formula, symmetry, case, method, remark, formation energy [eV]
NaSc₂BiO₆, "R3, no. 146", "neutral Bi-site vacancy, relative to the pure elements, supercell of 40 atoms", SevenNet-0 (machine-learned potential), -, 8.40
Pt₅S₅Se₃Te₂, "P3m1, no. 156", "neutral H interstitial, relative to the pure elements, supercell of 45 atoms", rVV10, -, 0.59
Hf₂NbAl, "P4/mmm, no. 123", "neutral antisite Nb on the Hf sublattice, relative to the pure elements, supercell of 32 atoms", r²SCAN, -, -0.06
Zn₇Se₅Te₂, "R3m, no. 160", "neutral Li interstitial, relative to the pure elements, supercell of 42 atoms", HSE06, doubtful: it includes the strain energy of another functional's geometry, 0.83
TiNbC, "R-3m, no. 166", "neutral antisite Ti on the Nb sublattice, relative to the pure elements, supercell of 24 atoms", PBEsol, -, -0.24
NbCo₂Te₃, "P2₁/m, no. 11", "neutral Co self-interstitial, relative to the pure elements, supercell of 24 atoms", HSE06, doubtful: it includes the strain energy of another functional's geometry, 0.05
AgNCO, R-3, "neutral C-on-N antisite, 24-atom cell, from the pure elements", SevenNet-0 (machine-learned potential), doubtful: it relaxed to a cell whose proportions differ from the given one's by over 8%, 0.11
Zr3Ir2NiZn2Ga, Cm, "neutral Ga-on-Ir antisite, 27-atom cell, from the pure elements", HSE06, doubtful: it includes the strain energy of another functional's geometry, 0.83